Calculated properties

the La-Rh compound LaRh (Cmcm, orthorhombic) was studied in DFT-r2SCAN, where its volume equals 24 Å³/atom.
GdAg7CdSn3Te4Se8 (P1) was studied in r2SCAN+rVV10 (remark: the magnetic order is undecided), where its largest atomic moment equals 6.97 μB, its magnetisation equals 0.12 T and its lead of parallel spins over the best other order equals 0.0 meV per magnetic atom.
Within DFT-r2SCAN, Ba13W10O39 (R-3m) (remark: the magnetic order is undecided) is found to have a largest atomic moment of 0.41 μB, a magnetisation of 0.01 T, a size of the spin polarisation at Fermi level of 2 % and a lead of parallel spins over the best other order of -3 meV per magnetic atom.
In the lab, Sn3N4 (Fd-3m) shows a bulk modulus of 149 GPa (γ, spinel, equation of state). spinel tin(IV) nitride (Fd3̄m, cubic) was studied in DFT-PBEsol, where its bulk modulus equals 177 GPa.
Within DFT-r2SCAN, tantalum gallium silicide (TaGa₂Si) (I4/mmm, tetragonal) is found to have a shear modulus of 26 GPa and a Young's modulus of 74 GPa.
Within r2SCAN+rVV10, the (100) surface of Ag2SnTe2S (Cmc21) is found to have a semilocal electron affinity of 4.90 eV and a semilocal ionisation energy of 5.06 eV.
Within r2SCAN+rVV10, HgZnGa₃As₃Se₂ (Pca2₁, orthorhombic) is found to have a magnetic moment of 0.0 μB/atom.
Sr₇Sc₁₆TeSe₃₂ (P1̄, triclinic) was studied in HSEsol, where its density equals 4.44 g/cm³ and its energy above competing phases equals 49 meV/atom.
Within DFT-r2SCAN, Sr₂ZnGe₃(PO₄)₆ (P1, triclinic) is found to have a formation energy of -2.4 eV/atom.
Within r2SCAN+U, SrNd2Co2Si3O12 (I41/acd) is found to have a formation energy of -3.0 eV/atom.
Within r2SCAN+rVV10, against HSE06's band edges, interstitial H in NbTeSeI2 (C2/m) is found to have a defect's donor level, below the conduction-band bottom of 0.90 eV, a defect's acceptor level, above the valence-band top of 0.66 eV, a defect's deepest level, from the nearer band edge of 0.59 eV and a formation energy of interstitial H⁺ at the valence-band top, from H2 gas of 1.30 eV.
Within DFT-r2SCAN, pseudobrookite-type Sc₂TiO₅ (without spin polarization) is found to have a density of 3.62 g/cm³ and a cohesive energy of 7.02 eV/atom.
Within DFT-r2SCAN, platinum scandium oxide (Pt₂Sc₂O₇) (Fd3̄m, cubic) is found to have a density of 8.20 g/cm³, an energy above competing phases of -57 meV/atom and a cohesive energy of 5.72 eV/atom.
Within r2SCAN, against HSE06's band edges, Hᵢ in magnesium zinc ruthenium oxide (Mg₃₁Zn₈RuO₄₀) (P4/m, tetragonal) is found to have a defect's donor level, below the conduction-band bottom of 1.12 eV, a defect's acceptor level, above the valence-band top of 2.12 eV, a defect's deepest level, from the nearer band edge of 1.12 eV and a formation energy of interstitial H⁺ at the valence-band top of 1.55 eV.
Within r2SCANh, Ag₁₅Ge₂P₁₅N₃₂ (P1, triclinic) is found to have an electronic permittivity of 5.48, a lowest optical vibration at Γ of 62 cm⁻¹ and a highest vibration at Γ, with the longitudinal shift of 1159 cm⁻¹.
CsNiGe4As6Te18 (P-3m1) was studied in r2SCAN+rVV10, where its magnetic moment equals 0.0 μB/atom.
MgHg2CdS4 (I-42m) was studied in a fit to the RPA's screening (on r2SCAN's bands), where its inverse range of the screening equals 1.21 Å⁻¹.
strontium iridium oxide (Sr₄IrO₆) (R3̄c, rhombohedral) was studied in DFT-HSE06, where its calculated least direct gap equals 1.43 eV.
Within DFT-PBEsol, Sc₅Mg₂Hf₂Ga₄B₁₆ (R3̄m, rhombohedral) is found to have a volume of 11 Å³/atom.
Within r2SCAN+rVV10, silver aluminum sulfide (Ag₃Al₅S₉) (P2₁, monoclinic) is found to have a density of 3.45 g/cm³, an energy above competing phases of 59 meV/atom and a cohesive energy of 4.24 eV/atom.
Within the study of adsorption in HSE06+D4 (starting from r2SCAN's structures), the Co₄Sc₃Cr₂V₃O₁₆(101̄) surface (P2, monoclinic) (slab: large) (remark: on one of two sides that nearly tie) is found to have an adsorption energy of CO by HSE06+D4 of -1.07 eV.
The (11-22) surface of Zr7Mo5C12 (P-62m) was studied in DFT-r2SCAN, where its surface energy equals 2.4 J/m2.
A neutral S vacancy in Sr10As2S7 (P21/c) (S-rich) was studied in DFT-r2SCAN, where its formation energy equals 5.2 eV.
Cs2Sc12Ge3S12 (C2/m) was studied in DFT-r2SCAN, where its density equals 3.62 g/cm³, its energy above competing phases equals 2 meV/atom, its cohesive energy equals 5.22 eV/atom and its states at Fermi level equals 0.14 per eV per atom.
the Pt-Ag compound Pt₃Ag (R3̄m, rhombohedral) was studied in DFT-r2SCAN, where its energy above competing phases equals 32 meV/atom.
Rb4GeO4 (C2/c) was studied in DFT-HSE06, where its formation energy equals -1.6 eV/atom.
Within the study of adsorption in HSE06+D4 (starting from r2SCAN's structures), the beta-molybdenum diboride(101̄4) surface is found to have an adsorption energy of O by HSE06+D4 of -0.94 eV.
Ge₄Te₃S (P2/c, monoclinic) was studied in derived from HSE06, and from the study of doping limits (r2SCAN+rVV10, against HSE06's band edges), where its span between the two doping limits equals 0.57 eV.
Ba₂AgAsSe (P6₃/mmc, hexagonal) was studied in DFT-HSE06, where its calculated band gap equals 1.1 eV.
CaScAl3O7 (P21) was studied in derived from a search for surface states (r2SCAN) (remark: may differ on a face or cut of like energy), where its share of the crystal's semilocal gap that the face keeps equals 59 %.
silver zinc gallium oxide (AgZn₂GaO₄) (I4̄2m, tetragonal) was studied in DFT-HSE06, where its calculated band gap equals 1.6 eV.
rhombohedral Sb2Te3 (R-3m) was studied in DFT-HSE06, where its calculated least direct gap equals 0.48 eV.